Simulation summary

Q: What does HISS + one-dimensional multiphonon theory with HSE06 coupling give for Hg_Hf in baddeleyite-type HfO2 (net spin 1 μB at charge -3 and 0 μB at charge -4, in a metastable form at charge -3) (remark: one charge is never the lowest (negative U); it has rearranged away from the named sites; the repulsion is overstated; such values missed their lab check badly, and real capture can be far faster)?
A: The σn (direct multiphonon, 300 K, q = -3) is 4.7e-21 cm².

Q: What does HSE06 + one-dimensional multiphonon theory give for Cu_In in cubic In2O3 (on the In site with 6 O neighbours at a mean 2.19 Å, net spin 2 μB at charge 0 and 1 μB at charge -1, in a metastable form at charge 0) (remark: from an extrapolated curve; other routes probably dominate; such values missed their lab check badly, and real capture can be far faster)?
A: The σn (direct multiphonon, 300 K, q = 0) is 5.8e-17 cm², the σn (direct multiphonon, 150 K, q = 0) is 8.1e-17 cm², the σn (direct multiphonon, 450 K, q = 0) is 4.6e-17 cm², the electron capture coefficient Cn at 300 K by direct multiphonon capture, initial charge state 0 is 1.5e-09 cm³/s and the activation energy of the electron capture cross-section near 300 K, charge state 0 is -0.01 eV.

Q: What does DD-r²SCAN + one-dimensional multiphonon theory with HSE06 coupling give for interstitial Ti in 4H-SiC in P63mc (net spin 0 μB at charge +4 and 1 μB at charge +3) (remark: an unsure charge correction; the repulsion is overstated; depends on where the coupling is taken; such values missed their lab check badly, and real capture can be far faster)?
A: The direct multiphonon hole capture cross-section at 300 K, charge state +3 is 3.2e-22 cm².

Q: What does DD-r²SCAN + one-dimensional multiphonon theory with HSE06 coupling give for Cu_Hf in ordered Hf0.5Zr0.5O2 in Pc (net spin 1 μB at charge -2 and 0 μB at charge -3) (remark: such values missed their lab check badly, and real capture can be far faster)?
A: The σn (direct multiphonon, 300 K, q = -2) is 8.2e-21 cm².

Task: estimate the DD-r²SCAN + one-dimensional multiphonon theory with HSE06 coupling result for Mo_i in GaN (net spin 3 μB at charge +3 and 2 μB at charge +2) (remark: from an extrapolated curve; other routes probably dominate; such values missed their lab check badly, and real capture can be far faster).
Answer: σn (direct multiphonon, 300 K, q = +3) 1.3e-18 cm²

Task: estimate the HISS + one-dimensional multiphonon theory with HSE06 coupling result for K_i in quartz (SiO2) in P3_221 (net spin 1 μB at charge 0 and 0 μB at charge -1, in a metastable form at charge 0) (remark: one charge is never the lowest (negative U); near or past the s-wave limit, so it only shows fast capture; depends on where the coupling is taken; such values missed their lab check badly, and real capture can be far faster).
Answer: σn (direct multiphonon, 300 K, q = 0) 3.3e-14 cm²

Q: What does HSE06 + one-dimensional multiphonon theory give for Al_Si in hafnon (HfSiO4) (net spin 2 μB at charge +1 and 1 μB at charge 0) (remark: the same atoms are lower as another defect; from an extrapolated curve; near or past the s-wave limit, so it only shows fast capture; such values missed their lab check badly, and real capture can be far faster)?
A: The direct multiphonon hole capture cross-section at 300 K, charge state 0 is 6e-17 cm², the direct multiphonon hole capture cross-section at 150 K, charge state 0 is 5.8e-18 cm², the direct multiphonon hole capture cross-section at 450 K, charge state 0 is 1.8e-16 cm², the direct multiphonon hole capture coefficient at 300 K for the defect in charge state 0 is 3.7e-10 cm³/s and the local Arrhenius activation energy of the cross-section for capturing a hole at charge 0, near 300 K is 0.08 eV.

Task: estimate the DD-r²SCAN + one-dimensional multiphonon theory with HSE06 coupling result for a V_O-Hf_In pair in InGaZnO4 in P2/m (with its cations ordered, on the In site with 6 O neighbours at a mean 2.19 Å and the O site with 1 Ga + 3 In neighbours at a mean 2.15 Å, net spin 1 μB at charge +2 and 0 μB at charge +1, in a metastable form at charge +1) (remark: one charge is never the lowest (negative U); the pair isn't bound at some charges; near or past the s-wave limit, so it only shows fast capture; such values missed their lab check badly, and real capture can be far faster).
Answer: σn (direct multiphonon, 300 K, q = +2) 1.1e-11 cm²

Q: What does HSE06 + one-dimensional multiphonon theory give for Ti_Ga in GaAs (net spin 1 μB at charge 0 and 2 μB at charge -1) (remark: such values missed their lab check badly, and real capture can be far faster)?
A: The σn (direct multiphonon, 300 K, q = 0) is 4.9e-18 cm², the σn (direct multiphonon, 150 K, q = 0) is 3.7e-18 cm², the σn (direct multiphonon, 450 K, q = 0) is 5.2e-18 cm², the electron capture coefficient Cn at 300 K by direct multiphonon capture, initial charge state 0 is 2.3e-10 cm³/s and the activation energy of the electron capture cross-section near 300 K, charge state 0 is 0.01 eV.

Task: estimate the HISS + one-dimensional multiphonon theory with HSE06 coupling result for an O_i-V_Si pair in Si (net spin 1 μB at charge +1 and 0 μB at charge 0) (remark: a lower electronic state was found; one vibration describes it poorly; such values missed their lab check badly, and real capture can be far faster).
Answer: direct multiphonon hole capture cross-section at 300 K, charge state 0 1.4e-15 cm²

Q: What does DD-r²SCAN + one-dimensional multiphonon theory with HSE06 coupling give for Zr_Si in beta-Si3N4 in P6_3/m (net spin 0 μB at charge 0 and 1 μB at charge -1) (remark: such values missed their lab check badly, and real capture can be far faster)?
A: The σn (direct multiphonon, 300 K, q = 0) is 1.9e-17 cm².

Q: What does DD-r²SCAN + one-dimensional multiphonon theory with HSE06 coupling give for Sn_Si in sinoite (Si2N2O) (net spin 0 μB at charge 0 and 1 μB at charge -1) (remark: one charge is never the lowest (negative U); one vibration describes it poorly; near or past the s-wave limit, so it only shows fast capture; such values missed their lab check badly, and real capture can be far faster)?
A: The σn (direct multiphonon, 300 K, q = 0) is 9.4e-14 cm².

Q: What does r²SCAN + one-dimensional multiphonon theory with HSE06 coupling give for N_Ge in Ge (net spin 0 μB at charge +1 and 1 μB at charge 0) (remark: other routes probably dominate; depends on where the coupling is taken; such values missed their lab check badly, and real capture can be far faster)?
A: The direct multiphonon hole capture cross-section at 300 K, charge state 0 is 4.5e-20 cm².

Q: What does DD-r²SCAN + one-dimensional multiphonon theory with HSE06 coupling give for V_Ga in beta-Ga2O3 (on the Ga site with 4 O neighbours at a mean 1.84 Å, net spin 1 μB at charge -2 and 0 μB at charge -3, in a metastable form at charge -3) (remark: one charge is never the lowest (negative U); an unsure charge correction; the host also self-traps holes; from an extrapolated curve; other routes probably dominate; near or past the s-wave limit, so it only shows fast capture; such values missed their lab check badly, and real capture can be far faster)?
A: The direct multiphonon hole capture cross-section at 300 K, charge state -3 is 6.2e-20 cm².

Task: estimate the HISS + one-dimensional multiphonon theory with HSE06 coupling result for Zn_La in hexagonal La2O3 in P-3m1 (net spin 1 μB at charge 0 and 0 μB at charge -1) (remark: the same atoms are lower as another defect; the host also self-traps holes; from an extrapolated curve; near or past the s-wave limit, so it only shows fast capture; such values missed their lab check badly, and real capture can be far faster).
Answer: direct multiphonon hole capture cross-section at 300 K, charge state -1 5.2e-14 cm²

Task: estimate the HSE06 + one-dimensional multiphonon theory result for Te_O in monoclinic ZrO2 in P2_1/c (on the O site with 3 Zr neighbours at a mean 2.09 Å, net spin 1 μB at charge +3 and 0 μB at charge +2, in a metastable form at charge +3) (remark: it has rearranged away from the named sites; one charge is never the lowest (negative U); the host also self-traps holes; the repulsion is overstated; depends on where the coupling is taken; such values missed their lab check badly, and real capture can be far faster).
Answer: direct multiphonon hole capture cross-section at 300 K, charge state +2 2.7e-23 cm², direct multiphonon hole capture cross-section at 450 K, charge state +2 4.2e-22 cm², direct multiphonon hole capture coefficient at 300 K for the defect in charge state +2 1.7e-16 cm³/s and local Arrhenius activation energy of the cross-section for capturing a hole at charge +2, near 300 K 0.17 eV

Task: estimate the HISS + one-dimensional multiphonon theory with HSE06 coupling result for interstitial O in alpha-Al2O3 in R-3c (net spin 2 μB at charge +2 and 1 μB at charge +1) (remark: the same atoms are lower as another defect; the spin is unsure; such values missed their lab check badly, and real capture can be far faster).
Answer: direct multiphonon hole capture cross-section at 300 K, charge state +1 2.2e-21 cm²

Q: What does HISS + one-dimensional multiphonon theory with HSE06 coupling give for V_Zn in ZnO (net spin 3 μB at charge +1 and 2 μB at charge 0) (remark: from an extrapolated curve; other routes probably dominate; such values missed their lab check badly, and real capture can be far faster)?
A: The σn (direct multiphonon, 300 K, q = +1) is 5.1e-21 cm².

Q: What does r²SCAN + one-dimensional multiphonon theory with HSE06 coupling give for Ni_Al in AlN (net spin 3 μB at charge 0 and 2 μB at charge -1) (remark: other routes probably dominate; such values missed their lab check badly, and real capture can be far faster)?
A: The direct multiphonon hole capture cross-section at 300 K, charge state -1 is 2.8e-21 cm².